Calculated properties

Q: What does r2SCAN give for a neutral missing Ga atom in ordered In0.5Ga0.5S (No. 140) (32-atom supercell)?
A: The mean outward NN displacement Δr around the defect is 0.182 angstrom and the maximum host-atom displacement is 0.231 angstrom.

Task: estimate the r2SCAN result for a neutral missing Al atom in YPd3Al2 (No. 194) (36-atom supercell).
Answer: mean outward NN displacement Δr around the defect -0.030 angstrom and maximum host-atom displacement 0.222 angstrom

Q: What does r2SCAN give for a neutral missing Sc atom in YSc2RhAl3Si2 (No. 38) (36-atom supercell)?
A: The mean outward NN displacement Δr around the defect is -0.016 angstrom and the maximum host-atom displacement is 0.154 angstrom.

Task: estimate the r2SCAN result for a neutral missing P atom (site 1 of 6) in ordered InP0.75As0.25 (No. 6) (32-atom supercell).
Answer: mean outward NN displacement Δr around the defect -0.141 angstrom and maximum host-atom displacement 0.580 angstrom

Task: estimate the PBEsol result for a neutral Gd vacancy in GdFe2 (Fd-3m) (24-atom cell).
Answer: mean outward NN displacement Δr around the defect -0.041 angstrom and maximum host-atom displacement 0.496 angstrom

Task: estimate the r2SCAN result for a neutral missing O atom in Sc3GaO (No. 194) (30-atom supercell).
Answer: mean outward NN displacement Δr around the defect 0.015 angstrom and maximum host-atom displacement 0.077 angstrom

Task: estimate the r2SCAN result for a neutral missing Y atom in Y2IrNiAl (No. 44) (30-atom supercell).
Answer: mean outward NN displacement Δr around the defect -0.011 angstrom and maximum host-atom displacement 0.251 angstrom

Task: estimate the PBEsol result for a neutral Te antisite on the P site in UPTe (No. 139) (30-atom supercell).
Answer: mean outward NN displacement Δr around the defect 0.147 angstrom and maximum host-atom displacement 0.224 angstrom

Task: estimate the PBEsol result for a neutral Au-on-Mg antisite in Mg2MnAu9 (P4/mmm) (24-atom cell).
Answer: mean outward NN displacement Δr around the defect 0.013 angstrom and maximum host-atom displacement 0.029 angstrom

Q: What does r2SCAN give for a neutral Ta vacancy in TaWCr2 (Fm-3m) (32-atom cell)?
A: The mean outward NN displacement Δr around the defect is -0.053 angstrom and the maximum host-atom displacement is 0.053 angstrom.

Task: estimate the r2SCAN result for a neutral Zn antisite on the Te site (site 2 of 6) in ordered Cd0.375Zn0.625Te (No. 25) (32-atom supercell).
Answer: mean outward NN displacement Δr around the defect -0.126 angstrom and maximum host-atom displacement 0.203 angstrom

Task: estimate the r2SCAN result for a neutral missing P atom (4-fold site) in Ca2ScRh7P3 (No. 119) (26-atom supercell).
Answer: mean outward NN displacement Δr around the defect -0.117 angstrom and maximum host-atom displacement 0.136 angstrom